Computed values

| Formula | System | Theory | Remark | ΔE of ligand uptake [eV] |
|---|---|---|---|---|
| amorphous ZrF4 | reaction Zr(C2H5)* + F* + Zn(C2H5)2(g) → Zr(C2H5)2* + ZnF(C2H5)(g) at a top Zr atom (originally bonded to 6 F), 1.39 nm² cell | rev-vdW-DF2//r2SCAN+rVV10 | not checked against measurements; one site of one small amorphous model | 1.27 |
| F-terminated m-ZrO2(-111) (18.0 F nm⁻²) | reaction Zr(CH3)* + F* + CH4(g) → Zr(CH3)2* + HF(g) at a top Zr atom (originally bonded to 6 F; already out on the surface, 6.4 Å from its lattice site), in a rebuilt form of the surface, 1.33 nm² cell | r2SCAN+rVV10 | not checked against measurements; includes a rearrangement of the surface; the surface has many rebuilt forms, and lower ones may exist; the surface is metastable, as it has a lower form | 2.78 |